With HSE06, we obtain for Ca₂Ru₃O₈ in C2/m, no. 12 (remark: doubtful: the run may have ended in a false, metastable or unconverged electronic or spin state) a DOS within ~0.4 eV of EF of 0.054 states/eV per atom, a spin polarisation near the Fermi level of -97.72 % and a maximum site-projected spin moment of 0.649 μ_B.

With PBEsol, we obtain for Hf₃Zr₅C₂N₂ in C2, no. 5 a DOS within ~0.4 eV of EF of 0.549 states/eV per atom and a mixing energy relative to Zr₄CN and Hf₄CN in the I4̄m2 structure of -2.113 meV atom⁻¹.

With r²SCAN+rVV10, we obtain for Sn incorporated on the Si sublattice in B20 NiSi in P2₁3, no. 198 (25% Sn substitution) a DOS within ~0.4 eV of EF of 0.389 states/eV per atom.

With mBEEF, we obtain for SrRh₆Ge₃Si in P6̄m2, no. 187 a DOS within ~0.4 eV of EF of 0.384 states/eV per atom.

Calculations on Pb incorporated on the Pd sublattice (11-fold site) in hexagonal Pd₂Ge in P6̄2m, no. 189 (5.56% Pb substitution) with LDA yield a DOS within ~0.4 eV of EF of 0.261 states/eV per atom.

With AM05, we obtain for neutral interstitial Ta in Sr₂TaNbO₆ in P4/mmm, no. 123 (calculated in a cell of 30 atoms) a DOS within ~0.4 eV of EF of 0.281 states/eV per atom.

With HSE06, we obtain for a neutral Sb-on-Hf antisite in La3HfSb5 in P63/mcm (36-atom cell) a DOS within ~0.4 eV of EF of 0.267 states/eV per atom.

With rev-vdW-DF2, we obtain for Sb incorporated on the Se sublattice (site 5 of 7) in TiPt₄S₃Se₇ in Cm, no. 8 (7.14% Sb substitution) a DOS within ~0.4 eV of EF of 0.221 states/eV per atom.